Calculated properties

WU₂(1 0 0) surface (No. 139), 6.8-Å-thick slab by HSE12s → electronic DOS in a window of about ±0.2 eV centered on the Fermi energy 1.410 states/eV per atom
Y₃Ca₃As₂PS₃ (No. 8) by r2SCAN+rVV10 → directionally averaged hole effective mass (harmonic mean) 0.422 mₑ, excess enthalpy over a mechanical mixture of R3m CaYAsS and R3m CaYPS 1.003 meV/atom
RuK₂F₂Cl₄ (No. 12) by HSE12 (remark: doubtful) → theoretical widest DOS gap near the Fermi level EF 2.859 eV
Cd₂Ba₂SeS₃O₁₆ (No. 1) by r2SCAN meta-GGA → heat of formation -1.9 eV per atom
MgCd2S2Te (P3m1), As substituting for S (next to 1 Cd and 3 Mg), 1 in 18 by r2SCAN meta-GGA → theoretical widest DOS gap near the Fermi level EF 0.839 eV, theoretical electronic gap between occupied and empty levels 0.000 eV
ZrBaO₃ (No. 140), hydrogen substituting for oxygen (6-fold site), 1 out of 24 by HSE06 hybrid DFT (remark: doubtful: it includes the strain energy of another functional's geometry) → energy of substitution 5.9 eV
ZnNaCsS₂, (001) surface slab, thickness t ≈ 8 Å (ordered-cell indices), Te substitution at the outermost S sites by HSEsol → electron affinity (EA) 2.7 eV
BiCu₄Mg (No. 216) by r2SCAN meta-GGA → a 7.161 Å
CoY₃Te(1 1 0) surface (No. 11), 6.9-Å-thick slab by vdW-DF2 → WF 3.6 eV
TaIr (Pmma), (100) surface, 6.9 Å film by BLYP (remark: doubtful: it includes the strain energy of another functional's geometry) → E_surf 2.0 J/m2
CdHg4Zn3Te8 (Cmm2), neutral Hg interstitial, 32-atom cell by TM (remark: doubtful) → net μ_spin per cell 0.245 Bohr magnetons, largest local magnetic moment (spin contribution) 0.059 Bohr magnetons
PtNa₂S₂ (No. 36), chlorine substituting for sulfur (7-fold site), 1 out of 12 by r2SCAN meta-GGA → net μ_spin per cell 1 Bohr magnetons, largest local magnetic moment (spin contribution) 0.241 Bohr magnetons
Al₃GaW₃Ge₂ (No. 5) by DFT (PBEsol) (remark: without LO-TO splitting) → highest phonon wavenumber at q = 0 (without LO–TO splitting) 378 cm^-1
WLiF₆ (No. 225), chlorine substituting for fluorine, 1 out of 24 by SOGGA (remark: doubtful: it includes the strain energy of another functional's geometry) → energy of substitution 2.3 eV
Sn₅AgSr₂ (No. 107), gallium substituting for tin (8-fold site), 1 out of 20 by HSE03 → electronic DOS in a window of about ±0.4 eV centered on the Fermi energy 0.367 states/eV per atom
Zn₂PtCo(1 1 0) surface (No. 225), 4.2-Å-thick slab by HSE06 hybrid DFT → total magnetic moment per atom 0.5 μ_B/atom
GaAl4P2Sb3 (Imm2), neutral Sb vacancy (next to 4 Al), 30-atom cell, from the pure elements by HSE06 hybrid DFT (remark: doubtful: it includes the strain energy of another functional's geometry) → formation energy E_f 3.7 eV
Hf₂N(0 1 0) surface (No. 58), 5.4-Å-thick slab by r2SCAN meta-GGA → E_surf 2.6 J/m2
Cu₂LaP₂(1 0 0) surface (No. 139), 5.8-Å-thick slab by DFT (PBEsol) → E_surf 1.5 J/m2
CdCa₂I₆ (No. 162) by rVV10 → compression modulus 17 GPa
Al₄In₂N₃P₃ (No. 1), zinc substituting for indium (site 1 of 2), 1 out of 4 by DFT (PBEsol) → electronic DOS in a window of about ±0.4 eV centered on the Fermi energy 0.139 states/eV per atom
V5Co (Cmmm), neutral C interstitial, 36-atom cell, Co-rich by DFT (PBEsol) → formation energy E_f -0.6 eV
GaCl (No. 12), 2D slab, 3-layer stack by r2SCAN+D3(BJ) → cleaving energy 0.2 J/m2
Rh6Al6Si2Ge (R-3) by PET-MAD-S 1.6 (machine-learned potential) → mean atomic volume 15 A^3/atom